First-principles data

MnCr2Se4 (P-1, #2), -2% isotropic strain within the (001) plane | SCAN+rVV10 | largest on-site spin moment: 4.183 Bohr magnetons
La2Mn2O3Te2 (I4/mmm, #139), -0.8% isotropic strain within the (100) plane | r²SCAN (remark: doubtful: the result may have an error that comes from the set-up or the analysis) | largest on-site spin moment: 4.117 Bohr magnetons
hexagonal Gd2O3, -1.2% isotropic strain within the (10-10) plane | GGA-PBEsol | largest on-site spin moment: 6.838 Bohr magnetons | strain energy E_s: 1.769 meV per atom | average in-plane normal stress (+ tensile, − compressive): -1.700 GPa
paramontroseite VO2, -1.2% isotropic strain within the (010) plane | HSE | largest on-site spin moment: 0.883 Bohr magnetons | strain energy E_s: 2.300 meV per atom | average in-plane normal stress (+ tensile, − compressive): -2.717 GPa
Fe2Ga2S5 (P-3m1, #164) | r²SCAN (remark: not the ground state) | largest on-site spin moment: 3.480 Bohr magnetons
MnZn2CoSe4 (P-42m), +1.5% uniaxial strain along [001], other dimensions held | TM | largest on-site spin moment: 4.144 Bohr magnetons
Cd2MnS3 (P6_3mc, #186) | HSE (remark: not the ground state) | largest on-site spin moment: 4.530 Bohr magnetons
In2MnZnF6 (Fm-3m, #225), +2% isotropic strain within the (110) plane | LDA+U | largest on-site spin moment: 4.543 Bohr magnetons | strain energy E_s: 3.652 meV per atom | average in-plane normal stress (+ tensile, − compressive): 2.102 GPa
MgCu2WO6 (R3) | r²SCAN | largest on-site spin moment: 0.740 Bohr magnetons
BaNi2Si2O7 (I4/mmm, #139) | r²SCAN+rVV10 (remark: not the ground state) | largest on-site spin moment: 1.659 Bohr magnetons
CuF3 (C2/m), -2.4% biaxial strain in the (001) plane | LDA+U | largest on-site spin moment: 1.083 Bohr magnetons
FeAuF6 (R-3), on the lattice of RuAuF6 | r²SCAN+rVV10 | largest on-site spin moment: 3.993 Bohr magnetons